formula; symmetry; theory; result
Ag2Au3Zn6; Cmmm; r2SCAN; "interband ε2 (0.5 eV) 119; interband ε2 (0.75 eV) 44; interband ε2 (1 eV) 24; interband ε2 (1.25 eV) 21; interband ε2 (1.5 eV) 26; interband ε2 (2 eV) 19"
cubic LaScIr4; F-43m; r2SCAN; "unscreened plasma energy of free electrons 2.30 eV; lowest plasmon 12.84 eV; plasmonic quality −ε1/ε2 at 633 nm 0.45; sunlight absorbed by an opaque piece 32 %; daylight through a 10 nm film 12 %; mean interband ε2 from 800 to 2500 nm 65"